DFT results

At the DFT-r2SCAN level, intermetallic V₃Rh₂Pd₃ [Immm, No. 71] shows an EFG tensor eigenvalue Vzz for Rh of -1.52 ×10²¹ V/m² and an asymmetry parameter η of the Rh EFG tensor of 0.38. According to DFT-r2SCAN, Sc₂Pd₃Ge₂ (scandium palladium germanide) [C2/m, No. 12] has an EFG tensor eigenvalue Vzz for Sc of -1.37 ×10²¹ V/m², an asymmetry parameter η of the Sc EFG tensor of 0.09, a magnitude of the Sc quadrupole coupling constant of 7.31 MHz, a highest NQR transition frequency for Sc of 1.57 MHz, an EFG tensor eigenvalue Vzz for Ge of 8.09 ×10²¹ V/m² and an asymmetry parameter η of the Ge EFG tensor of 0.33. According to r2SCAN+rVV10, CsKLiBr3 [Cmcm] has an EFG tensor eigenvalue Vzz for Cs of 0.40 ×10²¹ V/m², an asymmetry parameter η of the Cs EFG tensor of 0.32, a magnitude of the Cs quadrupole coupling constant of 0.033 MHz, a highest NQR transition frequency for Cs of 0.007 MHz, an EFG tensor eigenvalue Vzz for K of -0.83 ×10²¹ V/m² and an asymmetry parameter η of the K EFG tensor of 0.52. According to DFT-r2SCAN, CaScZn4 [Pmmm] has an EFG tensor eigenvalue Vzz for Ca of 0.51 ×10²¹ V/m², an asymmetry parameter η of the Ca EFG tensor of 0.69, a magnitude of the Ca quadrupole coupling constant of 0.504 MHz, a highest NQR transition frequency for Ca of 0.103 MHz, an EFG tensor eigenvalue Vzz for Sc of -1.77 ×10²¹ V/m² and an asymmetry parameter η of the Sc EFG tensor of 0.25. According to r2SCAN+rVV10, C₄H₈BNaO₄ [C2/c, No. 15] has an EFG tensor eigenvalue Vzz for Na of 1.29 ×10²¹ V/m², an asymmetry parameter η of the Na EFG tensor of 0.80, a magnitude of the Na quadrupole coupling constant of 3.25 MHz, a highest NQR transition frequency for Na of 1.79 MHz, an EFG tensor eigenvalue Vzz for B of -0.64 ×10²¹ V/m² and an asymmetry parameter η of the B EFG tensor of 0.07. According to DFT-r2SCAN, Pd3CuGa4 [R3] has an EFG tensor eigenvalue Vzz for Pd of 0.79 ×10²¹ V/m², an asymmetry parameter η of the Pd EFG tensor of 0.33, a magnitude of the Pd quadrupole coupling constant of 12.7 MHz, a highest NQR transition frequency for Pd of 3.72 MHz, an EFG tensor eigenvalue Vzz for Cu of 0.44 ×10²¹ V/m² and an asymmetry parameter η of the Cu EFG tensor of 0.00. At the DFT-r2SCAN level, AcWO₄F [C2/m, No. 12] shows an EFG tensor eigenvalue Vzz for Ac of -20.3 ×10²¹ V/m², an asymmetry parameter η of the Ac EFG tensor of 0.13, an EFG tensor eigenvalue Vzz for W of 15.5 ×10²¹ V/m², an asymmetry parameter η of the W EFG tensor of 0.36, an EFG tensor eigenvalue Vzz for F of -1.69 ×10²¹ V/m² and an asymmetry parameter η of the F EFG tensor of 0.70. At the DFT-r2SCAN level, MnAu6Al2 [C2/m] shows an EFG tensor eigenvalue Vzz for Mn of -1.61 ×10²¹ V/m², an asymmetry parameter η of the Mn EFG tensor of 0.96, a magnitude of the Mn quadrupole coupling constant of 12.8 MHz, a highest NQR transition frequency for Mn of 3.42 MHz, an EFG tensor eigenvalue Vzz for Al of 0.73 ×10²¹ V/m² and an asymmetry parameter η of the Al EFG tensor of 0.81.